DFT results

When PtVTe4 [P2/m] is calculated with r2SCAN+rVV10, the plasma frequency is 2.75 eV, the rms Fermi velocity is 4.43 ×10⁵ m/s, the resistivity times mean free path is 31.1 ×10⁻¹⁶ Ω m², the lowest plasma frequency is 1.87 eV, the highest plasma frequency is 3.18 eV and the resistivity times mean free path along best axis is 23.2 ×10⁻¹⁶ Ω m².

When Sc3RuAl3Si2 [P-62m] is calculated with r2SCAN, the plasma frequency is 2.17 eV, the rms Fermi velocity is 3.72 ×10⁵ m/s, the resistivity times mean free path is 39.3 ×10⁻¹⁶ Ω m², the lowest plasma frequency is 1.93 eV, the highest plasma frequency is 2.59 eV and the resistivity times mean free path along best axis is 27.7 ×10⁻¹⁶ Ω m².

When TbPd2Ge [Pnma] is calculated with r2SCAN, the plasma frequency is 2.32 eV, the rms Fermi velocity is 3.41 ×10⁵ m/s, the resistivity times mean free path is 33.5 ×10⁻¹⁶ Ω m², the lowest plasma frequency is 1.87 eV, the highest plasma frequency is 2.70 eV and the resistivity times mean free path along best axis is 25.2 ×10⁻¹⁶ Ω m².

We ran r2SCAN on SrPd4Al8 [I4/mmm] and found that its plasma frequency is 4.49 eV, its rms Fermi velocity is 7.39 ×10⁵ m/s, its resistivity times mean free path is 18.9 ×10⁻¹⁶ Ω m², its lowest plasma frequency is 3.84 eV, its highest plasma frequency is 4.78 eV and its resistivity times mean free path along best axis is 17.2 ×10⁻¹⁶ Ω m².

When Sc4PdPt2 [R-3m] is calculated with r2SCAN, the plasma frequency is 3.38 eV, the rms Fermi velocity is 4.15 ×10⁵ m/s, the resistivity times mean free path is 18.6 ×10⁻¹⁶ Ω m², the lowest plasma frequency is 3.23 eV, the highest plasma frequency is 3.46 eV and the resistivity times mean free path along best axis is 17.8 ×10⁻¹⁶ Ω m².

When ZrAu5 [C2/m] is calculated with r2SCAN, the plasma frequency is 4.70 eV, the rms Fermi velocity is 6.01 ×10⁵ m/s, the resistivity times mean free path is 14.3 ×10⁻¹⁶ Ω m², the lowest plasma frequency is 4.14 eV, the highest plasma frequency is 5.37 eV and the resistivity times mean free path along best axis is 11.5 ×10⁻¹⁶ Ω m².

We ran r2SCAN+rVV10 on Y4Bi2TeSe [P2/m] and found that its plasma frequency is 3.76 eV, its rms Fermi velocity is 6.22 ×10⁵ m/s, its resistivity times mean free path is 22.8 ×10⁻¹⁶ Ω m², its lowest plasma frequency is 3.69 eV, its highest plasma frequency is 3.85 eV and its resistivity times mean free path along best axis is 21.8 ×10⁻¹⁶ Ω m².

We ran r2SCAN on TaNi2Ru [P4/mmm] and found that its plasma frequency is 3.96 eV, its rms Fermi velocity is 3.42 ×10⁵ m/s, its resistivity times mean free path is 13.4 ×10⁻¹⁶ Ω m², its lowest plasma frequency is 3.54 eV, its highest plasma frequency is 4.69 eV and its resistivity times mean free path along best axis is 8.71 ×10⁻¹⁶ Ω m².

When YScMgAg [F-43m] is calculated with r2SCAN, the plasma frequency is 4.15 eV, the rms Fermi velocity is 4.17 ×10⁵ m/s and the resistivity times mean free path is 12.4 ×10⁻¹⁶ Ω m².

When YCu2In [Pmma] is calculated with r2SCAN, the plasma frequency is 3.75 eV, the rms Fermi velocity is 4.18 ×10⁵ m/s, the resistivity times mean free path is 16.0 ×10⁻¹⁶ Ω m², the lowest plasma frequency is 3.08 eV, the highest plasma frequency is 4.26 eV and the resistivity times mean free path along best axis is 12.1 ×10⁻¹⁶ Ω m².

We ran r2SCAN on La2PtSn [Amm2] and found that its plasma frequency is 2.64 eV, its rms Fermi velocity is 4.43 ×10⁵ m/s, its resistivity times mean free path is 34.0 ×10⁻¹⁶ Ω m², its lowest plasma frequency is 1.50 eV, its highest plasma frequency is 3.42 eV and its resistivity times mean free path along best axis is 21.9 ×10⁻¹⁶ Ω m².

We ran r2SCAN on Zr2Zn2Al [P4/mbm] and found that its plasma frequency is 3.28 eV, its rms Fermi velocity is 3.63 ×10⁵ m/s, its resistivity times mean free path is 17.6 ×10⁻¹⁶ Ω m², its lowest plasma frequency is 3.09 eV, its highest plasma frequency is 3.62 eV and its resistivity times mean free path along best axis is 13.0 ×10⁻¹⁶ Ω m².

When BaAg3 [Pnma] is calculated with r2SCAN, the plasma frequency is 3.40 eV, the rms Fermi velocity is 5.73 ×10⁵ m/s, the resistivity times mean free path is 25.7 ×10⁻¹⁶ Ω m², the lowest plasma frequency is 3.09 eV, the highest plasma frequency is 3.94 eV and the resistivity times mean free path along best axis is 20.0 ×10⁻¹⁶ Ω m².

When La2Pt3AlSn4 [P-4m2] is calculated with r2SCAN, the plasma frequency is 4.25 eV, the rms Fermi velocity is 6.75 ×10⁵ m/s, the resistivity times mean free path is 19.4 ×10⁻¹⁶ Ω m², the lowest plasma frequency is 2.91 eV, the highest plasma frequency is 4.78 eV and the resistivity times mean free path along best axis is 16.0 ×10⁻¹⁶ Ω m².

When PrPt2 [Fd-3m] is calculated with r2SCAN, the plasma frequency is 3.35 eV, the rms Fermi velocity is 5.69 ×10⁵ m/s and the resistivity times mean free path is 25.4 ×10⁻¹⁶ Ω m².

When BaSr3Mg [C2/m] is calculated with r2SCAN, the plasma frequency is 1.87 eV, the rms Fermi velocity is 2.71 ×10⁵ m/s, the resistivity times mean free path is 41.2 ×10⁻¹⁶ Ω m², the lowest plasma frequency is 1.50 eV, the highest plasma frequency is 2.11 eV and the resistivity times mean free path along best axis is 33.6 ×10⁻¹⁶ Ω m².

We ran r2SCAN on HfZrTiNi3PdAs4 [Pm] and found that its plasma frequency is 0.89 eV, its rms Fermi velocity is 1.94 ×10⁵ m/s, its resistivity times mean free path is 129 ×10⁻¹⁶ Ω m², its lowest plasma frequency is 0.60 eV, its highest plasma frequency is 1.12 eV and its resistivity times mean free path along best axis is 81.9 ×10⁻¹⁶ Ω m².

We ran r2SCAN on Nd2ReC2 [Pnma] and found that its plasma frequency is 2.40 eV, its rms Fermi velocity is 3.27 ×10⁵ m/s, its resistivity times mean free path is 30.5 ×10⁻¹⁶ Ω m², its lowest plasma frequency is 1.96 eV, its highest plasma frequency is 2.78 eV and its resistivity times mean free path along best axis is 24.9 ×10⁻¹⁶ Ω m².

When LaNiSi2 [Cmmm] is calculated with r2SCAN, the plasma frequency is 3.88 eV, the rms Fermi velocity is 4.72 ×10⁵ m/s, the resistivity times mean free path is 16.6 ×10⁻¹⁶ Ω m², the lowest plasma frequency is 2.40 eV, the highest plasma frequency is 4.69 eV and the resistivity times mean free path along best axis is 12.1 ×10⁻¹⁶ Ω m².

When Y3Mg3Rh2Cu [P-62m] is calculated with r2SCAN, the plasma frequency is 3.34 eV, the rms Fermi velocity is 3.81 ×10⁵ m/s, the resistivity times mean free path is 19.3 ×10⁻¹⁶ Ω m², the lowest plasma frequency is 2.80 eV, the highest plasma frequency is 4.22 eV and the resistivity times mean free path along best axis is 11.6 ×10⁻¹⁶ Ω m².

We ran r2SCAN on Zr3Mn2Al [P4/mmm] and found that its plasma frequency is 2.59 eV, its rms Fermi velocity is 2.66 ×10⁵ m/s, its resistivity times mean free path is 22.1 ×10⁻¹⁶ Ω m², its lowest plasma frequency is 2.06 eV, its highest plasma frequency is 2.82 eV and its resistivity times mean free path along best axis is 18.8 ×10⁻¹⁶ Ω m².

We ran r2SCAN on ThMoB4 [Cmmm] and found that its plasma frequency is 2.81 eV, its rms Fermi velocity is 3.25 ×10⁵ m/s, its resistivity times mean free path is 22.6 ×10⁻¹⁶ Ω m², its lowest plasma frequency is 2.17 eV, its highest plasma frequency is 3.29 eV and its resistivity times mean free path along best axis is 16.6 ×10⁻¹⁶ Ω m².

When UAuSi [P-6m2] is calculated with r2SCAN, the plasma frequency is 2.33 eV, the rms Fermi velocity is 2.48 ×10⁵ m/s, the resistivity times mean free path is 23.4 ×10⁻¹⁶ Ω m², the lowest plasma frequency is 1.81 eV, the highest plasma frequency is 3.12 eV and the resistivity times mean free path along best axis is 13.8 ×10⁻¹⁶ Ω m².

When NiIr2 [Cm] is calculated with r2SCAN, the plasma frequency is 4.56 eV, the rms Fermi velocity is 3.17 ×10⁵ m/s, the resistivity times mean free path is 8.87 ×10⁻¹⁶ Ω m², the lowest plasma frequency is 3.26 eV, the highest plasma frequency is 5.83 eV and the resistivity times mean free path along best axis is 6.16 ×10⁻¹⁶ Ω m².